DFT results

r2SCAN run on Ta3Hg (space group Pm-3n, #223) (remark: without LO-TO splitting) finished: highest zone-center phonon = 208 cm-1
SevenNet-l3i5 (machine-learned potential) run on NbCr6Mo (space group P4/mmm) (remark: without LO-TO splitting) finished: highest zone-center phonon = 331 cm-1